DFT results

According to HSE06+D3(BJ), an O dangling bond (backed by one Si) near the interface of amorphous SiO2 on monolayer MoS2 (1.1 Å into the amorphous SiO2 from interface 1) (remark: one site in one model; a metastable level; includes a wider rearrangement of the stack; the defect moves or rebonds away from this site; this method missed its lab check) has a defect level (+1/0) above the valence band edge of monolayer MoS2 of 0.53 eV. At the rev-vdW-DF2 level, an ordered monolayer of the aminosilane C15H36N2Si (O-H* + R-SiMe2(NMe2) → O-SiMe2R* + HNMe2, R = 11-aminoundecyl) on α-quartz SiO2(0001) with 9.7 geminal silanols per nm² (2.44 molecules per nm², 2 per cell) (remark: this kind of calculation missed its lab check; such tilts were far too large) shows an average angle between the molecular tails and the surface normal of 58.5 °. At the HSE06 level, Re on Ce's site in ceria (CeO2) (Fm-3m) (remark: this charge state isn't settled) shows a nearest-neighbour distance dNN of Re (neighbour: O), charge -1 of 1.93 Å and a displacement of Re from the lattice site in charge state -1 of 0.20 Å. At the LDA on r²SCAN+rVV10 geometries level, a T-phase (P42/nmc) ZrO2 (101) film with 6 layers of metal ions and vacuum on both sides (surface co-doped with 1 Al for Zr and 1 F for O per 45 Å² cell (outermost cation layer), clean, cell for indices 3.6 × 3.6 × 5.2 Å) (remark: the same calculation in r2SCAN+rVV10 missed its lab check) shows an E_seg (referenced to the film center, negative if favorable) of -0.962 eV per Al. At the r²SCAN-D4/SMD//B3LYP-D4 level, the hafnium silicate model compound SiF3-OHf(OH)3 undergoing neutral Si–O hydrolysis in aqueous medium (associative mechanism, in pure water, 3 extra water molecules treated explicitly) (remark: this method missed its lab check; the metal has fewer neighbors than in many solids, so may react far more easily than its film; the metal may hold too few waters; forms with a further bridge, which can be much lower, were left out) shows a maximum Gibbs energy rise from the reactants or any minimum to a later transition state at 25 °C of 44.9 kJ/mol and a log10 of the Eyring rate constant per bond (s⁻¹) in pure water at 25 °C of 4.9. According to r²SCAN on HSE06 geometries, Al on Ga's site next to B on Ga's site in wurtzite GaN (P63mc) (charge +1, spin 1/2, about Cs symmetry, nucleus: N with 4 Ga at 1.95 Å, 2.98 Å from the atom with the most spin, mean of 2 alike) has an e²Qq/h (¹⁴N) of 0.21 MHz and a net spin within the atom's Voronoi cell of 0.048 electrons. According to r2SCAN, the Li_i–Sc_Hf complex in monoclinic hafnia (P2_1/c, no. 14) (ground-state structure at each charge state q) (remark: not checked against measurements) has a P_min (q = 0), lowest principal value of the elastic dipole tensor Pij (P > 0 for expansion) of -2.3 eV, an intermediate eigenvalue of the elastic dipole tensor in charge state 0 (positive for lattice expansion) of 0.5 eV and a largest principal value of the elastic dipole tensor in charge state 0 (positive for lattice expansion) of 7.5 eV. According to RPBE//r²SCAN+rVV10, the reaction S(g) → S(surface) on Al(100) slab, initially bare, with S surface coverage of 0.8 atoms per square nanometre (surface unit cell of 1.27 nm²) (remark: r2SCAN+rVV10 missed its lab check) has an average reaction energy from zero to this coverage of -4.40 eV. According to PBEsol ΔSCF on HSE06 geometries, a C atom (bonded to 1 C at 1.69 Å and 3 Si at 1.91 to 1.96 Å; bonded to the added C; 6.4 Å into the 4H-SiC from the interface at the Si face (0001) of 4H-SiC) at C on Si's site (charge 0; 5.8 Å into the 4H-SiC from the interface at the Si face (0001) of 4H-SiC) in a stack of SiO2 on the basal planes of 4H-SiC (remark: atoms' shifts narrowly missed their lab check; one small model of the interface) has a C 1s binding energy shift with respect to the same atom without the defect of 0.61 eV, an initial-state component of the C 1s CLS vs. the same atom in the defect-free cell of 0.74 eV and a final-state relaxation contribution to the C 1s BE shift vs. the same atom with no defect of -0.13 eV. According to r2SCAN, ZrO2, tetragonal, S.G. P42/nmc, cation sites 6.25% Ge and 6.25% Sn (fully relaxed Zr28Ge2Sn2O64 supercell, one special quasi-random structure) (remark: the same calculation in r2SCAN+rVV10 missed its lab check) has a total energy relative to the ferroelectric orthorhombic phase (Pca21) of -18.3 meV per formula unit. According to r2SCAN, boron trapped by the palladium vacancy in palladium silicide (P-62m, no. 189) (lowest-energy V_Pd site, B coordination: 2 Si + 4 Pd, incl. E_f(V_Pd), μ_B from B2H6 with H2 released, μ_Pd from pure Pd) (remark: not checked against measurements; a site further from the vacancy may bind it more) has an E_sol (no ZPE) of 2.74 eV and a solution energy E_sol including zero-point energy of 2.38 eV. At the HSE06 on r²SCAN geometries level, a Ga atom (bonded to 4 O; 3.27 Å from the defect) at an O vacancy (charge 0; the missing O was bonded to 3 Ga; nearest metals Ga at 1.4 Å, Ga at 1.5 Å, Ga at 2.3 Å, Ga at 3.3 Å and Ga at 3.3 Å) in Ga2O3 in the amorphous state (remark: such values missed their lab check; a learned potential made the glass; the sign means little, as η is near 1) shows a ⁷¹Ga quadrupolar coupling constant C_Q of -19.4 MHz. According to ωB97X-D3(BJ), the gas-phase formation of Pt(HCOO)(CH3)(CO)2 and CH4 from Pt(CH3)2(CO)2 and HCOOH by protonolysis has a first reactant's reacting Pt–C bond length of 2.09 Å, a Pt–C Mayer bond order in the first reactant (reacting bond) of 0.88, a first reactant's Hirshfeld charge on platinum of 0.27 e, a reacting H-O bond distance in reactant 2 of 0.97 Å and a Mayer's bond order for the reacting hydrogen-oxygen bond in the second-listed reactant of 0.95. At the HSE06 level, Sb on S's site in Ge4SeS3 (P-1) (an ordered alloy, on the 2i site with 3 Ge neighbours at a mean 2.44 Å) (remark: a further charge may be stable; not checked against measurements) shows a lowest stable charge state q of -1 e. According to r²SCAN+rVV10, the ligand transfer F* + SnCl4 → Cl* + SnFCl3, which hands Cl to a top Al atom (originally bonded to 6 F) on α-AlF3(01-12) at its sixfold site (1.92 nm² cell) has a ZPE correction to the adsorption energy before reaction of 0.05 eV and a ZPVE correction to ΔE_rxn (separated products relative to separated reactants) of -0.01 eV. At the PBE0-D3(BJ)/SMD//B3LYP-D4 level, Si–N bond scission by aqueous HF/HCl in the SiN_x model cluster Si(NH2)2(OH)-N(SiH3)2 (associative reaction path, 1 M etchant as a preformed complex, 3 added explicit waters) (remark: this method missed its lab check; in ωB97M-V/SMD it lies below a neighboring minimum, so is no barrier from that side) shows a TS2 free energy referenced to the free reactants (H-transfer step, T = 25 °C) of -47.2 kJ/mol and a ΔG(isolated reactants → H-transfer TS4) at 25 °C of -70.4 kJ/mol. At the HSE06 level, vanadium at the Sn position in rutile tin dioxide (total magnetization (μB): 1 for q = +2, 0 for q = +1) (remark: the carrier changes its orbital on the way; such barriers missed their lab check, and real ones can be far lower) shows a classical activation energy for electron capture at charge +2, from the CC diagram of 0.54 eV. At the r²SCAN ΔSCF on r²SCAN+rVV10 geometries level, a C atom (bonded to 3 H and C; one of 9 alike) of intact adsorbed Ta(NtBu)(NEt2)3 on clean Ir(111) (surface coverage 0.63 nm⁻²) (remark: not checked against measurements) shows an initial-state part of the C 1s shift (relative to C bonded to 3 H and C in gaseous Ta(NtBu)(NEt2)3, a mean over 9 such atoms, after adding the adsorbate-free surface's work function) of 2.00 eV. At the r2SCAN level, the recoil ejection of N from the surface of bare cubic TaN(100) (recoil of the topmost N atom (5 N-Ta bonds to the surface) at 50° to the outward normal, random open azimuth, 0.77 nm² supercell at 0 K) shows a pre-kick mean N-Ta bond length to the surface of 2.25 Å, a Bader partial charge on the recoil nitrogen atom before it is kicked of -1.73 e and a mean Bader charge ⟨q_Ta⟩ of its bonding partners before the recoil of 1.79 e. According to HSE06-D3(BJ)//r²SCAN+rVV10, the reaction Zr(acac)3* + F* + Sn(acac)2(g) → Zr(acac)4* + SnF(acac)(g) at a top Zr atom (originally bonded to 6 F) on amorphous ZrF4 (1.39 nm² cell) (remark: not checked against measurements; a state may be metastable; crowded by its periodic images; one site of one small amorphous model) has a ΔE_uptake of the ligand of 0.56 eV. According to r2SCAN, wurtzite-structure GaN containing 25 at.% calcium and 12.5 at.% niobium relative to total cations (fully relaxed Ga30Ca12Nb6N48 supercell, one special quasi-random structure) (remark: not checked against measurements) has a longitudinal bulk acoustic wave velocity along the c axis, open circuit of 5.43 km s⁻¹. At the r2SCAN level, interstitial W in luzonite Ga3AlAs4 (P-43m) (an ordered alloy) shows a Bader charge on W for defect charge state q = +2 of 0.49 e, a Bader charge on W for defect charge state q = +1 of 0.33 e and a Bader charge on W for defect charge state q = 0 of 0.17 e. At the r²SCAN ΔSCF on r²SCAN+rVV10 geometries level, an O atom (bonded to Si of the surface; accepting 2 H bonds from N) of reacted O2 (split into O (on Si) and H2NO (with NH2 from the slab, with no bond to the surface)) on β-Si3N4 (10-10) facet functionalized with NH2 at 4.5/nm² and NH at 4.5/nm² (surface coverage 0.76 nm⁻²) (remark: its lab check passed, but had no case like this; other products may be lower; less sure, as electrons probably drifted into a level that the hole pulls down) shows an O 1s BE (vs. E_vac of the adsorbate-free surface, one-point calibration to experiment) of 533.60 eV. At the r²SCAN+rVV10 level, O-deficient, N-doped tetragonal ZrO2 (P42/nmc) with 3.12% N on anion sites and 1.56% compensating vacancies on O sites (lattice-matched to the (001) plane of the polar phase at +2% biaxial strain, in its own lowest-energy orientation, Zr32O61N2 supercell) (remark: this method missed its lab check; the tetragonal cell is distorted, and is tetragonal only on average) shows a film energy relative to the polar orthorhombic phase (Pca2_1) film of -11.5 meV per formula unit.